Computed values

## L1₂-ordered Pt₃Ag(311) surface, 5.9 Å thick film
HSE06 results
remark: doubtful: it includes the strain energy of another functional's geometry
surface energy γ: 1.70 J/m2

## Nb-V-Cr compound Nb₂VCr₂₁ (space group C2/m)
HSE06 results
density of states N(E) averaged over approximately E_F ± 0.4 eV: 0.413 states/eV per atom
mixing enthalpy with respect to P4/mmm VCr₇ and P4/mmm NbCr₇: 3.197 meV atom⁻¹

## manganese tungstate (MnWO₄) (space group P1̄)
PBEsol results
density of states N(E) averaged over approximately E_F ± 0.4 eV: 0.302 states/eV per atom
spin polarization near the Fermi level: 0.03 %
highest spin moment of any atom: 3.804 μB
observed: MnWO4 (P2/c): ordered moment = 4.42 μB (for Mn)

## potassium copper telluride (KCuTe) (space group P6̄m2), (112̄0) surface, 11.0 Å thick film
LDA results
electron affinity χ: 2.95 eV

## Mg-Ni-In compound MgNi₂In, (101̄0) slab, thickness: approx. 11 Å, indexing: ordered cell, substitution: Al for outermost In
r²SCAN results
density of states N(E) averaged over approximately E_F ± 0.2 eV: 0.705 states/eV per atom

## indium aluminum nitride (In₂AlN₃) (space group P3̄m1), (112̄0) surface, 9.4 Å thick film
HSE06 results
electron affinity χ: 4.66 eV

## Sc₁₆SeS (space group P6̄2m)
PBEsol results
E_form: -0.40 eV atom⁻¹

## ErSeI (space group Pmmn)
HSE06+D3(BJ) results
remark: not the ground state; doubtful
theoretical E_gap: 2.84 eV